{"formula": "zinc-blende InP", "sg": "F-43m", "case": "interstitial O, neutral", "xc": "DFT (PBEsol)", "remark": "rough, as an atom is too loosely held to be harmonic", "stretching force constant between O and P (the nearest P) [eV/Å²]": 28.6, "stretching force constant between O and In (the nearest In) [eV/Å²]": 9.9, "stretching force constant between O and In (the 2nd nearest In) [eV/Å²]": 0.4, "stretching force constant between O and P (the 2nd nearest P) [eV/Å²]": 1.0, "stretching force constant between O and P (the 3rd nearest P) [eV/Å²]": 1.1}